Computed values

CoCuY2O6 in P2_1/m, No. 11 was studied in r2SCAN+U, where its calculated direct gap E_g^dir equals 1.13 eV.
Within r2SCAN with spin-orbit coupling in second variation, MnReCl6 in P-31m is found to have an orbital magnetic moment of the most magnetic atom (r2SCAN) of 0.008 μ_B.
MnAg2O2 in R-3m, No. 166 was studied in r2SCAN+rVV10, where its calculated density equals 7.75 g/cm3, its ΔE vs. competing phases equals 64 meV atom⁻¹, its atomization energy per atom equals 4.28 eV per atom and its D(E_F) equals 0.33 per eV per atom.
P2NH3S2 in Cm, No. 8 was studied in r2SCAN+D4, where its calculated density equals 1.81 g/cm3.
Within DFT (PBE), PtRhEr2 in P4/mmm, No. 123 (remark: 4f moments left out) is found to have a total magnetic moment per atom of 0.00 Bohr magnetons per atom.
RbBr3 in R-3m, No. 166 was studied in r2SCAN+rVV10, where its atomic volume equals 50.7 Å3/atom.
PrP2 in P21/c was studied in DFT (PBE), where its calculated density equals 5.08 g/cm3, its ΔE vs. competing phases equals 6 meV atom⁻¹ and its D(E_F) equals 0.07 per eV per atom.
Hg3S2F2 in I2_13, No. 199 was studied in r2SCAN meta-GGA, where its formation energy equals -0.90 eV per atom.
Within DFT (PBE), ordered KAuTe0.5Se0.5 in Pmmn, No. 59 is found to have a calculated density of 6.12 g/cm3, a ΔE vs. competing phases of 37 meV atom⁻¹, an atomization energy per atom of 2.83 eV per atom and a D(E_F) of 0.04 per eV per atom.
Mn2NiBe3 in P63/mmc (double counting: fixed, kelvin: 600) was studied in PBEsol+DMFT at 600 K with a fixed double counting, paramagnetic, where its energy gap from paramagnetic DMFT equals 0.0 eV, its maximum persistent local moment μ_loc (one Cartesian component, paramagnetic DMFT) equals 2.3 μ_B and its highest DMFT-calculated instantaneous local moment along the quantization axis equals 2.88 μ_B.
C2HNBr3 in P-1 was studied in r2SCAN+D4, where its total magnetic moment per atom equals 0.00 Bohr magnetons per atom.
Within r2SCAN+rVV10, Mn3Br8 in C2/m (remark: the magnetic order is undecided) is found to have a total magnetic moment per atom of 0.00 Bohr magnetons per atom.
polar OsLiO3 was studied in r2SCAN+rVV10, where its total magnetic moment per atom equals 0.00 Bohr magnetons per atom.
Within DFT (PBE), MoScF6 in P4/mmm, No. 123 is found to have a formation energy of -3.09 eV per atom.
Y2TeSeS in R3m was studied in r2SCAN+rVV10, where its formation energy equals -1.97 eV per atom.
HgLi4As2 in C2/m, No. 12 was studied in r2SCAN meta-GGA, where its atomic volume equals 17.3 Å3/atom.
Within r2SCAN+U, CoBiAsO6 in P312, No. 149 is found to have a highest magnetic moment on any atom of 0.88 μ_B, a saturation magnetic polarisation J_s of 0.00 T and an E(lowest non-FM order) − E(FM) of -1 meV per magnetic atom.
HgCs2Te2 in Pbam, No. 55 was studied in DFT (PBE), where its atomic volume equals 51.5 Å3/atom.
Within r2SCAN+rVV10, ordered VSe0.5S0.5 in P-6m2, No. 187 is found to have a current spin polarization along the optimal direction of 0.0 %, a max. AM spin splitting of 0.00 eV, an avg. altermagnetic splitting ΔE_avg of 0.000 eV and an E(lowest non-altermagnetic order) − E(lowest altermagnetic order) of -107.1 meV per magnetic atom.
AlLuO3 in I4_1/a, No. 88 was studied in HSE06 hybrid DFT, where its total magnetic moment per atom equals 0.00 Bohr magnetons per atom.
As measured, CrTe (P63/mmc) has a band gap of 0 eV (B8_1 (NiAs type), metallic, no gap). Within HSE06 hybrid DFT, NiAs-type CrTe in P63/mmc is found to have a calculated band gap of 0.00 eV.
NbInBa4O8 in Cmmm, No. 65 was studied in HSE06 hybrid DFT, where its calculated direct gap E_g^dir equals 4.74 eV.
MgInSe2 in I-4 was studied in r2SCAN+rVV10, where its atomic volume equals 30.0 Å3/atom.
Within r2SCAN+U, NiCs4O2Br3 in P2_1/m, No. 11 (remark: the magnetic order is undecided) is found to have a total magnetic moment per atom of 0.10 Bohr magnetons per atom.
As2F8 in P1, No. 1 was studied in r2SCAN+D4, where its calculated density equals 3.47 g/cm3.
Nd3Mg13 in R3m was studied in DFT (PBE), where its formation energy equals -0.04 eV per atom.
Within r2SCAN meta-GGA, RhCdF6 in R-3, No. 148 is found to have a calculated density of 4.99 g/cm3, a ΔE vs. competing phases of -45 meV atom⁻¹ and an atomization energy per atom of 3.48 eV per atom.
Within r2SCAN meta-GGA, BiRh2Sb in P2_1/m, No. 11 is found to have a calculated density of 11.34 g/cm3, a ΔE vs. competing phases of 12 meV atom⁻¹, an atomization energy per atom of 4.28 eV per atom and a D(E_F) of 0.50 per eV per atom.
Within r2SCAN meta-GGA, Mo9H11 in R-3m, No. 166 is found to have a shear modulus G of 141 GPa and an elastic modulus (E) of 357 GPa.
FeMnY in Imma, No. 74 was studied in r2SCAN meta-GGA, where its total magnetic moment per atom equals 0.00 Bohr magnetons per atom.
Within r2SCAN meta-GGA, GaAuGd in Pnma, No. 62 is found to have a highest magnetic moment on any atom of 7.10 μ_B, a saturation magnetic polarisation J_s of 0.00 T, a magnitude of the spin polarisation P at the Fermi energy of 0.0 % and an E(lowest non-FM order) − E(FM) of -4 meV per magnetic atom.
IrTh2Si3 in P6/mmm, No. 191 was studied in r2SCAN meta-GGA, where its formation energy equals -1.00 eV per atom.